First-principles data

Compound & Space group & Method & Share of the lattice thermal conductivity that is tunnelling between modes at 300 K by the Boltzmann equation in r2SCAN [%] & Ratio of the best direction's lattice thermal conductivity to the worst's at 300 K by the Boltzmann equation in r2SCAN & Lattice thermal conductivity in its worst direction at 300 K by the Boltzmann equation in r2SCAN [W/(m K)] & Mean width of the phonons, as a share of their frequency, at 300 K by the Boltzmann equation in r2SCAN [%] & Mean lattice thermal conductivity at 300 K by the Boltzmann equation in r2SCAN [W/(m K)] \\
\hline
LiAlTe2 & I-42d & Boltzmann equation in r2SCAN & 1.31 & 1.34 & 6.41 & 1.13 & 7.14 \\